Crystal, Symmetry, System, Theory, Remark, Result
LaO₆Ra₂Sb(100), Fm3̄m, -, "HSE06, with the vacuum from r2SCAN", -, HSE06-calculated ionization energy (IE) 5.42 eV; E_vac − EC (HSE06) -0.05 eV
As₂Be₃Cs₄S₂(100), Cccm, -, "HSE06, as a correction to r2SCAN", -, HSE06-calculated ionization energy (IE) 1.41 eV; E_vac − EC (HSE06) -0.61 eV
Cs₂K₅SbTe₂(001), I4/mmm, -, "HSE06, as a correction to r2SCAN+rVV10", -, HSE06-calculated ionization energy (IE) 2.31 eV; HSE06 electron affinity of the most stable surface 0.61 eV
Nb3VO6(SO4)4, P2, (001) surface, "HSE06, with the vacuum from r2SCAN+rVV10", -, HSE06-calculated ionization energy (IE) 10.51 eV; HSE06 electron affinity of the most stable surface 7.76 eV
Tb2GaAlO6, P21/c, "(100) surface, against: GaN", "HSE06, as a correction to r2SCAN", 4f levels left out, HSE06-calculated ionization energy (IE) 7.53 eV; E_vac − EC (HSE06) 0.66 eV
Br₅F₁₁Pt₄(100), P1, -, "HSE06, as a correction to r2SCAN+rVV10", from the mean of two unlike faces, HSE06-calculated ionization energy (IE) 9.04 eV; E_vac − EC (HSE06) 6.54 eV
Cs₃CuLi₂S₂Se(100), P2₁/m, -, "HSE06, as a correction to r2SCAN+rVV10", -, HSE06-calculated ionization energy (IE) 2.83 eV; HSE06 electron affinity of the most stable surface -0.31 eV
tungsten molybdenum sulfide (WMoS₄), Pc, (100) surface plane, "HSE06, with the vacuum from r2SCAN+rVV10", -, HSE06-calculated ionization energy (IE) 5.56 eV; E_vac − EC (HSE06) 4.08 eV